Zr (zirconium) in #194, interstitial chromium (Cr_i) diffusion
functional: RPBE on r2SCAN geometries
magnetic moment of Cr in the lowest-energy state: 0 Bohr magnetons

TiAl3 in I4/mmm, Cr migration by the vacancy mechanism, starting from Cr on Al's site and a vacancy of Al, whose lowest pair has Cr moved to Ti's site
functional: RPBE on r2SCAN geometries
magnetic moment of Cr in the lowest-energy state: 2.26 Bohr magnetons

Re (rhenium) in #194, vacancy-assisted chromium migration, replacing rhenium, with a rhenium-site vacancy as its partner
functional: optB86b-vdW on r2SCAN geometries
m_Cr at the TS: 0 Bohr magnetons

W2C in P-31m, Cr on W's site
functional: RPBE on r2SCAN geometries
μ(Cr): 1.62 Bohr magnetons